{"formula": "AgInSr", "sg": "Imm2", "case": "-2.25% biaxial strain in the (001) plane", "xc": "HSE06", "theoretical VBM–CBM gap [eV]": 0.00}
{"formula": "Br6K2S", "sg": "Fm-3m", "case": "on the lattice of K2SCl6", "xc": "r2SCAN", "theoretical VBM–CBM gap [eV]": 1.14}
{"formula": "Mg2YSbO6", "sg": "R-3", "xc": "HSE06", "theoretical VBM–CBM gap [eV]": 5.61}
{"formula": "AgMg4Sc4Zn", "sg": "Cmmm", "xc": "HSE06", "theoretical VBM–CBM gap [eV]": 0.00}
{"formula": "CsHO", "sg": "Cmc21", "case": "-1.5% biaxial strain in the (001) plane", "xc": "evGW0@r2SCAN", "theoretical VBM–CBM gap [eV]": 6.67}
{"formula": "ordered GaSe0.75S1.25", "sg": "P1", "case": "+2.4% biaxial strain in the (001) plane, other dimensions held", "xc": "HSE06", "theoretical VBM–CBM gap [eV]": 1.86}
{"formula": "AgAlGaLiS4", "sg": "I-4", "xc": "HISS", "theoretical VBM–CBM gap [eV]": 3.46}
{"formula": "Al2C2MoTa3", "sg": "P3m1", "xc": "TM", "theoretical VBM–CBM gap [eV]": 0.00}